Calculated properties

* Ge3PbSi2 (010) surface (Imm2), 12.2 Å film: AM05 WF 4.57 eV
* AlCrMo (110) surface (I4mm), 4.4 Å film: PW91 (remark: doubtful) WF 4.55 eV